## V_O near the interface of amorphous SiO2 deposited on monolayer MoS2, 8.0 Å into the amorphous SiO2 from interface 1, total charge +1, reaction: Si-H-Si → Si-Si + H on a nearby anion
HSE06+D3(BJ) + transition-state theory with a kT/h prefactor results
remark: one path at one site in one model; may include a change elsewhere in the stack; the products have a lower arrangement; not checked against measurements
log10 of the backward rate constant in s⁻¹, including ZPE correction, at 125 °C: -6.3
log10 of the backward rate constant in s⁻¹, including ZPE correction, at 400 °C: 1.8

## Si3≡Si• dangling bond near the Al2O3/Si(001) interface, 0.9 Å into the Si from interface 1, the upper (001) face of Si against Al2O3, total charge -1, reaction: Si-H + H in a bond of the channel → bare Si + H2
HISS + transition-state theory with a kT/h prefactor results
remark: one path at one site in one model; the atom ends bonded to another, not bare; the bonds that change differ from those named; the products have a lower arrangement; the same calculation in HSE06 missed its lab check
log10 of the backward rate constant in s⁻¹, including ZPE correction, at 125 °C: -2.2
log10 of the backward rate constant in s⁻¹, including ZPE correction, at 400 °C: 4.2

## near-interfacial V_O in Si0.5Ge0.5(001)/SiO2/HfO2 (Si0.5Ge0.5 pseudomorphic to Si), 0.3 Å into the Si0.5Ge0.5 from interface 1, the upper (001) face of Si0.5Ge0.5 against SiO2, total charge 0, reaction: Si-Si + HF → Si-F + H-Si
r2SCAN + transition-state theory with a kT/h prefactor results
remark: one path at one site in one model; an end point may not be fully relaxed; more than one step, with one saddle converged; not checked against measurements
log10 of the backward rate constant in s⁻¹, including ZPE correction, at 125 °C: -8.6
log10 of the backward rate constant in s⁻¹, including ZPE correction, at 400 °C: 0.4

## O vacancy near the interface in HfO2/SiO2/Si(110), 0.4 Å into the amorphous SiO2 from interface 3, the second interface of SiO2 with HfO2, total charge 0, reaction: Si-Si + H2 → Si-H + H-Si
HISS + transition-state theory with a kT/h prefactor results
remark: one path at one site in one model; not checked against measurements
log10 of the backward rate constant in s⁻¹, including ZPE correction, at 125 °C: -20.6
log10 of the backward rate constant in s⁻¹, including ZPE correction, at 400 °C: -6.7